Simulation summary

Calculations on NbV₃O₈ (space group Cmmm) with r²SCAN yield a magnetic moment of 0.33 μB per atom.